DFT results

trigonal TaCrC (P3m1, #156), (11-20) biaxial strain, ε = +0.75%; r2SCAN+SOC; calculated energy band gap: 0.00 eV
monoclinic Y2ZnSnN4 (Pm, #6); DFT-PBEsol; Debye temperature derived from elastic moduli: 310.1 K
hexagonal V3Ag4 (P6/mmm, #191); OFR2; mean atomic volume: 15.2 Å³/atom
monoclinic Y4S2TeSeH4 (C2/m, #12); PET-OMAD-S (machine-learned potential) (remark: without LO-TO splitting); ω_max(Γ): 1252 1/cm
triclinic BaB2SiTe6 (P1, #1); DFT-PBEsol; static k value: 14.9
triclinic SrAg2SiS3Se (P1, #1); rev-vdW-DF2 (remark: doubtful: it includes the strain energy of another functional's geometry); E_f: -0.91 eV/atom
rhombohedral BaCuZn2 (R-3m, #166); DFT-PBEsol (remark: without LO-TO splitting); ω_max(Γ): 198 1/cm
monoclinic molybdenum tetraphosphide (C2/m, #12); DFT-HSE06; calculated energy band gap: 0.00 eV